Simulation summary

ordered AlP0.4Sb0.6 in R3m was studied in DFT (PBEsol), where its transverse speed of sound in a polycrystal equals 3.024 km/s and its elastic Debye temperature equals 340.7 K.

Within DFT (r2SCAN), Cs2PbZn2S4 in C2/m is found to have a transverse speed of sound in a polycrystal of 1.924 km/s and an elastic Debye temperature of 209.8 K.

Within PET-OMat-S (machine-learned potential), Cd2ZnHgTe4 in Pm is found to have a transverse speed of sound in a polycrystal of 1.577 km/s and an elastic Debye temperature of 161.1 K.

Within hybrid DFT (HSE06), Zr4CO3 in Pm-3m is found to have a transverse speed of sound in a polycrystal of 3.863 km/s and an elastic Debye temperature of 560.6 K.

Co8RhPt in P4/m was studied in PET-OMat-S (machine-learned potential), where its transverse speed of sound in a polycrystal equals 2.780 km/s and its elastic Debye temperature equals 404.0 K.

Within DFT (PBEsol), YSc2GaN4 in Pm is found to have a transverse speed of sound in a polycrystal of 3.067 km/s and an elastic Debye temperature of 429.8 K.

K4Ba4As3P in P-43m was studied in MACE-MPA-0 (machine-learned potential), where its transverse speed of sound in a polycrystal equals 1.884 km/s and its elastic Debye temperature equals 184.4 K.

Within HSEsol, CaPb2WO6 in C2/m is found to have a transverse speed of sound in a polycrystal of 2.136 km/s and an elastic Debye temperature of 297.7 K.

Within rVV10, MgMoO4 in Cmcm is found to have a transverse speed of sound in a polycrystal of 3.275 km/s and an elastic Debye temperature of 455.6 K.

Mg3SeO2 in Cmc21 was studied in DFT (PBEsol), where its transverse speed of sound in a polycrystal equals 3.223 km/s and its elastic Debye temperature equals 434.4 K.

Li4CuNBrCl in Imm2 was studied in MACE-MPA-0+D3(BJ) (machine-learned potential), where its transverse speed of sound in a polycrystal equals 2.637 km/s and its elastic Debye temperature equals 349.1 K.

Within rigid-ion Morse (force field), Mg3Zn3GeO8 in C2/m is found to have a transverse speed of sound in a polycrystal of 4.132 km/s and an elastic Debye temperature of 636.1 K.

In3YSb2S6 in Cm was studied in DFT (PBEsol), where its transverse speed of sound in a polycrystal equals 1.858 km/s and its elastic Debye temperature equals 211.3 K.

LaY2Fe3Si6 in C2/m was studied in PET-OMat-S (machine-learned potential), where its transverse speed of sound in a polycrystal equals 3.235 km/s and its elastic Debye temperature equals 417.3 K.

Within MACE-MPA-0 (machine-learned potential), Na2LiZr3Rh3Sn3 in Imm2 is found to have a transverse speed of sound in a polycrystal of 2.685 km/s and an elastic Debye temperature of 342.0 K.

Within DFT (r2SCAN), AgPdO2 in Pmmm is found to have a transverse speed of sound in a polycrystal of 1.668 km/s and an elastic Debye temperature of 236.1 K.

Bi2AlO4F in C2/m was studied in DFT (PBEsol), where its transverse speed of sound in a polycrystal equals 1.894 km/s and its elastic Debye temperature equals 258.9 K.

LiCdGaTe3 in Cm was studied in DFT (r2SCAN), where its transverse speed of sound in a polycrystal equals 1.663 km/s and its elastic Debye temperature equals 175.0 K.

ordered Si0.5Sn0.5 in I2_12_12_1 was studied in DFT (PBEsol), where its transverse speed of sound in a polycrystal equals 2.838 km/s and its elastic Debye temperature equals 314.4 K.

Within DFT (PBEsol), Rb2Au6Se3S in Cm is found to have a transverse speed of sound in a polycrystal of 0.913 km/s and an elastic Debye temperature of 100.4 K.

Within HISS, Y2IrSi in Amm2 is found to have a transverse speed of sound in a polycrystal of 2.269 km/s and an elastic Debye temperature of 270.5 K.

EuMoCoP2 in I-4m2 was studied in DFT (PBEsol), where its transverse speed of sound in a polycrystal equals 2.766 km/s and its elastic Debye temperature equals 361.6 K.

Within SOGGA11, Al6P5As in P-4m2 is found to have a transverse speed of sound in a polycrystal of 3.885 km/s and an elastic Debye temperature of 470.3 K.

Within DFT (PBEsol), Mn3FeRh2 in P4/mmm is found to have a transverse speed of sound in a polycrystal of 3.296 km/s and an elastic Debye temperature of 472.8 K.